[PBE] monoclinic Mo₇Ti in P2/m, applied [100]–[010] shear of +1.8%: density of states N(E) averaged over approximately EF ± 0.2 eV = 0.555 states/eV per atom, strain energy per atom = 1.966 meV/atom, σ_shear = 2.226 GPa